LaCrF6 (No. 225), O_F center, 1 out of 24
functional: r2SCAN meta-GGA
total spin magnetic moment of the cell: 11 Bohr magnetons
largest atomic spin magnetic moment: 2.542 Bohr magnetons

TeSO4 (No. 9), Li_i^{0} center, calculated in a cell of 24 atoms
functional: r2SCAN+rVV10
total spin magnetic moment of the cell: 1 Bohr magnetons

Ta2O5 (No. 65), C_O center (site 1 of 3), 1 out of 20
functional: DFT (PBEsol)
total spin magnetic moment of the cell: 2 Bohr magnetons
largest atomic spin magnetic moment: 0.996 Bohr magnetons

stannite-type Cu2CdSiTe4, Ta_Cd center, with 20% tantalum
functional: r2SCAN+D3(BJ)
total spin magnetic moment of the cell: 0.999 Bohr magnetons
largest atomic spin magnetic moment: 0.642 Bohr magnetons

GaAl3As2P2 (Pm), neutral As vacancy (next to 4 Al), 32-atom cell
functional: r2SCAN meta-GGA
total spin magnetic moment of the cell: 0.999 Bohr magnetons
largest atomic spin magnetic moment: 0.058 Bohr magnetons

CrPd14Ga (P4/mmm), neutral Cr-on-Pd antisite (site 2 of 5), 32-atom cell
functional: r2SCAN meta-GGA
remark: doubtful
total spin magnetic moment of the cell: 9.118 Bohr magnetons

hexagonal ZnSe, Mn_Zn center, 1 out of 18
functional: DFT (PBEsol)
total spin magnetic moment of the cell: 5 Bohr magnetons
largest atomic spin magnetic moment: 4.185 Bohr magnetons

ZnWO4 (P2/c), V substituting for Zn, 1 in 4
functional: r2SCAN meta-GGA
total spin magnetic moment of the cell: 3 Bohr magnetons
largest atomic spin magnetic moment: 2.356 Bohr magnetons

InGa3AlN5 (No. 160), V_N^{0} center (site 3 of 5), calculated in a cell of 40 atoms
functional: DFT (PBEsol)
remark: doubtful
total spin magnetic moment of the cell: 0.250 Bohr magnetons
largest atomic spin magnetic moment: 0.015 Bohr magnetons

AgI (P63mc), neutral I vacancy (site 2 of 2), 32-atom cell
functional: DFT (PBEsol)
remark: doubtful: the moment doesn't fit the electron count, so bands are partly filled on this k-mesh
total spin magnetic moment of the cell: 0.556 Bohr magnetons
largest atomic spin magnetic moment: 0.044 Bohr magnetons

hexagonal diamond Si (P63/mmc), Nb substituting for Si, 1 in 36
functional: DFT-LDA
total spin magnetic moment of the cell: 1 Bohr magnetons
largest atomic spin magnetic moment: 0.510 Bohr magnetons

ScAl5N6 (No. 156), V_Al^{0} center (site 3 of 5), calculated in a cell of 48 atoms
functional: Hartree-Fock
total spin magnetic moment of the cell: 3 Bohr magnetons
largest atomic spin magnetic moment: 0.745 Bohr magnetons

PbSnO3 (No. 167), In_Sn center, 1 out of 6
functional: r2SCAN+rVV10
total spin magnetic moment of the cell: 1 Bohr magnetons
largest atomic spin magnetic moment: 0.122 Bohr magnetons

MnRh2S4 (No. 141), Al_Rh center, 1 out of 8
functional: DFT (PBEsol)
total spin magnetic moment of the cell: 0.000 Bohr magnetons
largest atomic spin magnetic moment: 3.685 Bohr magnetons

W2CrSe4Te2 (P3m1), Bi substituting for Se (site 1 of 4), 1 in 16
functional: SCAN
remark: doubtful: the moment doesn't fit the electron count, so bands are partly filled on this k-mesh
total spin magnetic moment of the cell: 10.71 Bohr magnetons
largest atomic spin magnetic moment: 3.138 Bohr magnetons

chalcopyrite CdSiAs2, Y_Cd center, 1 out of 8
functional: r2SCAN meta-GGA
remark: doubtful: the moment doesn't fit the electron count, so bands are partly filled on this k-mesh
total spin magnetic moment of the cell: 0.805 Bohr magnetons
largest atomic spin magnetic moment: 0.129 Bohr magnetons

CsRbHgTe (No. 216), Sb_Te center, 1 out of 8
functional: DFT (PBEsol)
total spin magnetic moment of the cell: 1 Bohr magnetons

Na2CdBr4 (Cmmm), neutral Na-on-Cd antisite, 28-atom cell
functional: mBEEF
total spin magnetic moment of the cell: 0.998 Bohr magnetons
largest atomic spin magnetic moment: 0.098 Bohr magnetons

B20 RuSi, Rh_Ru center, 1 out of 16
functional: AK13
remark: doubtful: the moment doesn't fit the electron count, so bands are partly filled on this k-mesh
total spin magnetic moment of the cell: 0.530 Bohr magnetons
largest atomic spin magnetic moment: 0.103 Bohr magnetons

K2NaInBr4 (No. 10), Pb_Na center, 1 out of 4
functional: DFT (PBEsol)
total spin magnetic moment of the cell: 1 Bohr magnetons
largest atomic spin magnetic moment: 0.350 Bohr magnetons

MgMoF6 (No. 12), O_F center (site 1 of 2), 1 out of 24
functional: EV93
total spin magnetic moment of the cell: 6.999 Bohr magnetons
largest atomic spin magnetic moment: 1.760 Bohr magnetons

CoGaB2O6 (No. 148), V_O^{0} center, calculated in a cell of 40 atoms
functional: r2SCAN meta-GGA
total spin magnetic moment of the cell: 14 Bohr magnetons
largest atomic spin magnetic moment: 2.962 Bohr magnetons

wolframite-type ScTaO4 (No. 13), vanadium dopant on a Sc site, 1 out of 4
functional: PBEsol+SOC
total spin magnetic moment of the cell: 1.998 Bohr magnetons
largest atomic spin magnetic moment: 1.769 Bohr magnetons
maximum absolute site-resolved orbital moment m_orb: 0.086 Bohr magnetons

CaWO4 (No. 88), Y_Ca center, with 12.5% yttrium
functional: SCAN+rVV10
total spin magnetic moment of the cell: 1 Bohr magnetons
largest atomic spin magnetic moment: 0.327 Bohr magnetons

SrAlVO5 (No. 15), Vac_Sr^{0} center, calculated in a cell of 32 atoms
functional: DFT (PBEsol)
total spin magnetic moment of the cell: 2 Bohr magnetons
largest atomic spin magnetic moment: 0.496 Bohr magnetons

PtSe2Br2, Se_Br^{0} center in a sheet, calculated in a cell of 20 atoms
functional: r2SCAN meta-GGA
total spin magnetic moment of the cell: 1 Bohr magnetons
largest atomic spin magnetic moment: 0.526 Bohr magnetons

Bi3InSe6 (No. 8), Si_Bi center (site 2 of 3), 1 out of 9
functional: r2SCAN+D3(BJ)
total spin magnetic moment of the cell: 1 Bohr magnetons
largest atomic spin magnetic moment: 0.285 Bohr magnetons

rock-salt ZnO, vanadium dopant on a Zn site, with 12.5% vanadium
functional: DFT (PBEsol)
remark: doubtful: the moment doesn't fit the electron count, so bands are partly filled on this k-mesh
total spin magnetic moment of the cell: 2.76 Bohr magnetons
largest atomic spin magnetic moment: 2.182 Bohr magnetons

Ni3TeO6-type Mn2FeWO6, Mn_W^{0} center, calculated in a cell of 40 atoms
functional: HSE06 hybrid DFT
total spin magnetic moment of the cell: 21 Bohr magnetons
largest atomic spin magnetic moment: 4.352 Bohr magnetons

dreyerite (BiVO4), Br_O center, 1 out of 24
functional: DFT (PBEsol)
total spin magnetic moment of the cell: 1 Bohr magnetons
largest atomic spin magnetic moment: 0.599 Bohr magnetons

MgCdZnSe3 (No. 156), In_Zn center (site 2 of 2), 1 out of 6
functional: MS0
remark: doubtful: the moment doesn't fit the electron count, so bands are partly filled on this k-mesh
total spin magnetic moment of the cell: 0.778 Bohr magnetons
largest atomic spin magnetic moment: 0.211 Bohr magnetons

Ba2ScBiO6 (No. 148), V_Ba^{0} center, calculated in a cell of 30 atoms
functional: optPBE-vdW
remark: doubtful: the moment doesn't fit the electron count, so bands are partly filled on this k-mesh
total spin magnetic moment of the cell: 1.399 Bohr magnetons
largest atomic spin magnetic moment: 0.201 Bohr magnetons